DFT results

When AlB2-type NbB2 (P6/mmm) ([11-20], [0001] shear strain component = +3%) is calculated with LDA, the D(E) averaged from about 0.2 eV below to about 0.2 eV above E_F is 0.349 states/eV per atom and the mean Fermi speed is 8.088 10⁵ m/s.
When tetragonal Ca2Zn5Al2 (P4/mmm) is calculated with PBEsol+SOC (remark: doubtful), the D(E) averaged from about 0.2 eV below to about 0.2 eV above E_F is 0.435 states/eV per atom.
When hexagonal Zr3Rh2Ga4 (P-6) (P = 4 GPa) is calculated with HSE06, the D(E) averaged from about 0.2 eV below to about 0.2 eV above E_F is 0.217 states/eV per atom.
When tetragonal PdCuAsO (P4/nmm) is calculated with rSCAN, the D(E) averaged from about 0.2 eV below to about 0.2 eV above E_F is 0.530 states/eV per atom.
We ran r2SCAN on tetragonal V5MoRu4 (P4/mmm) and found that its D(E) averaged from about 0.2 eV below to about 0.2 eV above E_F is 1.149 states/eV per atom, its polycrystalline shear modulus in the Voigt-Reuss-Hill approximation is 104.3 GPa, its Young's modulus E in the Hill approximation is 276.5 GPa, its second-order elastic constant C11 is 410.3 GPa, its second-order elastic constant C12 is 186.1 GPa and its second-order elastic constant C13 is 192.2 GPa.
We ran PBEsol on monoclinic Ge3Se4 (C2/m) (+1.6% isotropic strain within the (010) plane) and found that its D(E) averaged from about 0.2 eV below to about 0.2 eV above E_F is 0.336 states/eV per atom, its energy difference ΔE with respect to the unstrained lattice is 2.912 meV/atom and its average in-plane normal stress (+ tensile, − compressive) is 1.493 GPa.
We ran SOGGA on Rb3CrTe4 (I-43m) and found that its D(E) averaged from about 0.2 eV below to about 0.2 eV above E_F is 0.514 states/eV per atom, its degree of spin polarisation around E_F is 99.82 % and its highest spin magnetic moment among all atomic sites is 1.409 Bohr magnetons.
We ran rev-vdW-DF2 on rhombohedral In4BN4Sb (R3m) and found that its D(E) averaged from about 0.2 eV below to about 0.2 eV above E_F is 0.136 states/eV per atom.
We ran r²SCAN+SOC on trigonal Ti3TaTl2C2 (P3m1) (P = 4.5 GPa) and found that its D(E) averaged from about 0.2 eV below to about 0.2 eV above E_F is 0.323 states/eV per atom.
We ran PBEsol on orthorhombic TiCu2 (Cmcm) and found that its D(E) averaged from about 0.2 eV below to about 0.2 eV above E_F is 0.550 states/eV per atom.
When orthorhombic Sn3CdO4 (Amm2) (using the Sn3ZnO4 cell parameters) is calculated with rVV10, the D(E) averaged from about 0.2 eV below to about 0.2 eV above E_F is 0.048 states/eV per atom.
When trigonal GeSeTe (P3m1) is calculated with LDA, the D(E) averaged from about 0.2 eV below to about 0.2 eV above E_F is 0.564 states/eV per atom and the mean Fermi speed is 9.452 10⁵ m/s.